Computed values

## CaLa2O6Zr (space group No. 146)
HSE results
calculated widest gap near the Fermi level: 6.033 eV
calculated gap between filled and empty levels: 6.033 eV

## Al2GaIn2N5 (space group No. 119), neutral aluminum-site vacancy, 50 atoms per supercell
r2SCAN+D4 results
calculated widest gap near the Fermi level: 0.376 eV
calculated gap between filled and empty levels: 0.376 eV

## La3CuSnS7 (space group P63)
HSEsol results
calculated widest gap near the Fermi level: 2.874 eV
calculated gap between filled and empty levels: 2.874 eV

## FH2MgRb (space group No. 123)
PBEsol+D3(BJ) results
calculated widest gap near the Fermi level: 2.488 eV
calculated gap between filled and empty levels: 2.488 eV

## double perovskite Ba2LuO6Ta
AM05 results
calculated widest gap near the Fermi level: 3.412 eV
calculated gap between filled and empty levels: 3.412 eV

## GeSi6 (space group R-3m)
TPSS results
calculated widest gap near the Fermi level: 0.589 eV
calculated gap between filled and empty levels: 0.589 eV

## AlB2P3 (space group No. 25), neutral boron-site vacancy (site 3 of 3), 48 atoms per supercell
HSE results
calculated widest gap near the Fermi level: 0.694 eV
calculated gap between filled and empty levels: 0.000 eV

## FrI4Tl3 (space group No. 65), cadmium on the thallium site (site 1 of 2), 1 in every 12 substituted
HISS results
calculated widest gap near the Fermi level: 1.844 eV
calculated gap between filled and empty levels: 1.185 eV
net spin moment of the cell: 1 μB
largest spin moment on one atom: 0.551 μB

## Ga7InSe6Te2 (space group No. 1), neutral gallium-site vacancy (site 1 of 7), 32 atoms per supercell
r2SCAN+D3(BJ) results
remark: doubtful: the moment doesn't fit the electron count, so bands are partly filled on this k-mesh
calculated widest gap near the Fermi level: 0.522 eV
calculated gap between filled and empty levels: 0.000 eV

## AsCdInS (space group No. 160), zinc on the cadmium site, 1 in every 7 substituted
LMBJ results
calculated widest gap near the Fermi level: 1.220 eV
calculated gap between filled and empty levels: 1.220 eV

## Cd5HgS3Se3 (space group No. 8), neutral selenium-site vacancy (site 3 of 3), 36 atoms per supercell
HSE results
calculated widest gap near the Fermi level: 1.731 eV
calculated gap between filled and empty levels: 1.731 eV

## KTaO3 (space group C2/c), neutral Ta vacancy (6-fold site), 40-atom cell
r²SCAN results
calculated widest gap near the Fermi level: 3.898 eV
calculated gap between filled and empty levels: 0.084 eV
observed: undoped KTaO3 (perovskite, Pm-3m): band gap 3.6 eV

## 6H-Ba4O9Ta2 (space group No. 176), silicon on the oxygen site (5-fold site), 1 in every 18 substituted
r2SCAN+SOC results
calculated widest gap near the Fermi level: 2.026 eV
calculated gap between filled and empty levels: 0.972 eV

## In2Al2NP3 (space group Pmm2), neutral N-on-P antisite (site 1 of 2), 32-atom cell
HSE results
calculated widest gap near the Fermi level: 0.700 eV
calculated gap between filled and empty levels: 0.700 eV

## ordered InSe0.875S0.125 (space group No. 156), neutral selenium-site vacancy (site 7 of 7), 48 atoms per supercell
r2SCAN+D4 results
calculated widest gap near the Fermi level: 0.690 eV
calculated gap between filled and empty levels: 0.690 eV

## KLaTi2O6 (space group C2/m), S substituting for O (4-fold site), 1 in 18
DD-r2SCANH results
calculated widest gap near the Fermi level: 5.763 eV
calculated gap between filled and empty levels: 5.763 eV